{"compound": "SrCu2Ga", "space_group": "R-3m", "method": "r2SCAN + Boltzmann transport", "remark": "this method missed its lab check", "electrical resistivity due to phonon scattering at 673 K, current along a [μΩ-cm]": 21.9, "phonon-limited electrical resistivity along c at 673 K [μΩ-cm]": 202, "phonon-limited electrical resistivity at 673 K, averaged over directions [μΩ-cm]": 31.1}